Simulation summary

amorphous In2O3, In atom (bonded to 6 O; 3.45 Å from the defect) at interstitial H (charge -1; as H on metal; nearest metals In at 1.7 Å, In at 3.1 Å, In at 3.1 Å, In at 3.2 Å and In at 3.5 Å)
functional: LAK on r2SCAN geometries
remark: such values missed their lab check, which had only other elements; a learned potential made the glass; usually not the lowest form at this charge; includes a lasting rearrangement of the glass; the sign means little, as η is near 1
C_Q(¹¹⁵In): 124 MHz

amorphous InGaO_x (In/Ga = 3/1), In atom (bonded to 6 O; 3.74 Å from the defect) at interstitial H (charge +1; as a hydroxyl; nearest metals Ga at 2.4 Å, In at 2.6 Å, In at 2.7 Å, In at 3.4 Å and In at 3.6 Å)
functional: LAK on r2SCAN geometries
remark: such values missed their lab check, which had only other elements; a learned potential made the glass
C_Q(¹¹⁵In): -220 MHz

amorphous InGaO_x (In/Ga = 1/2), In atom (bonded to 6 O at 2.08 to 2.39 Å), defect-free, melt-quenched sample 6
functional: r2SCAN with semicore states
remark: such values missed their lab check, which had only other elements; a learned potential made the glass
C_Q(¹¹⁵In): 243 MHz

amorphous In-Ga-Zn oxide (In:Ga:Zn = 3:2:1), In atom (bonded to 6 O; 3.89 Å from the defect) at interstitial H (charge +1; as a hydroxyl; nearest metals Ga at 2.4 Å, In at 2.5 Å, In at 2.8 Å, In at 2.9 Å and In at 3.0 Å)
functional: HSE06 on r2SCAN geometries
remark: such values missed their lab check, which had only other elements; a learned potential made the glass
C_Q(¹¹⁵In): -174 MHz